First-principles data

crystal & space group & system & method & on-site force constant (stiffest axis, with all other atoms held) [eV/Å²] & on-site force constant (middle axis, with all other atoms held) [eV/Å²] & on-site force constant (softest axis, with all other atoms held) [eV/Å²] \\
\hline
monoclinic zirconium(IV) oxide & P2$_1$/c & Cl$_{\mathrm{O}}$-Sc$_{\mathrm{Zr}}$ associate, charge +2, at a 3-fold site of O, C1 symmetry, atom: the defect's Cl, with 1 O, 1 Sc and 2 Zr as neighbours & r²SCAN & 16.7 & 15.2 & 6.43 \\